{"formula": "(0 0 1)-oriented FeMoSi2 surface", "sg": "P2_1, no. 4", "case": "film 14.0 angstroms in thickness", "xc": "PBE", "net magnetization [μ_B/atom]": 0.33}
{"formula": "CrGeTe2", "sg": "Pnnm, no. 58", "xc": "PBE", "a-axis lattice constant [Å]": 6.799, "b-axis length [Å]": 7.314, "length of lattice vector c [Å]": 4.098, "calculated density [g/cm3]": 6.190, "average distance from each atom to its closest neighbor [Å]": 2.873, "minimum interatomic distance [Å]": 2.855}